Calculated properties

The 197Au Mössbauer spectrum of Au2AgGe in P4/mmm was studied in r2SCAN, where its Au quadrupole splitting equals -1.82 mm/s, its EFG V_zz (Au) equals -17.1 ×10²¹ V/m² and its (V_xx − V_yy)/V_zz at the Au site equals 0.00.
The 193Ir Mössbauer spectrum of NbNiIrGa in I-4m2 was studied in r2SCAN, where its Ir quadrupole splitting equals -0.66 mm/s, its EFG V_zz (Ir) equals -4.26 ×10²¹ V/m² and its (V_xx − V_yy)/V_zz at the Ir site equals 0.00.
The 197Au Mössbauer spectrum of V2Pd5Au in Pbam was studied in r2SCAN, where its Au quadrupole splitting equals -1.24 mm/s, its EFG V_zz (Au) equals -11.7 ×10²¹ V/m² and its (V_xx − V_yy)/V_zz at the Au site equals 0.01.
Within r2SCAN, the 193Ir Mössbauer spectrum of SrIr2Zn2B in P4/mmm is found to have an Ir quadrupole splitting of -3.83 mm/s, an EFG V_zz (Ir) of -23.8 ×10²¹ V/m² and a (V_xx − V_yy)/V_zz at the Ir site of 0.51.
Within r2SCAN, the 197Au Mössbauer spectrum of Ba2CaAu2 in P4/mbm is found to have an Au quadrupole splitting of -1.02 mm/s, an EFG V_zz (Au) of -9.34 ×10²¹ V/m² and a (V_xx − V_yy)/V_zz at the Au site of 0.42.
Within r2SCAN, the 193Ir Mössbauer spectrum of Ni8Ir2Zn in C2/m is found to have an Ir quadrupole splitting of 0.44 mm/s, an EFG V_zz (Ir) of 2.66 ×10²¹ V/m² and a (V_xx − V_yy)/V_zz at the Ir site of 0.72.
The 197Au Mössbauer spectrum of AuGeF6 in P-1 was studied in r2SCAN+rVV10, where its Au quadrupole splitting equals -2.98 mm/s, its EFG V_zz (Au) equals -27.9 ×10²¹ V/m² and its (V_xx − V_yy)/V_zz at the Au site equals 0.20.
Within r2SCAN, the 197Au Mössbauer spectrum of Ba2AuSi in Cmcm is found to have an Au quadrupole splitting of 0.78 mm/s, an EFG V_zz (Au) of 6.65 ×10²¹ V/m² and a (V_xx − V_yy)/V_zz at the Au site of 0.82.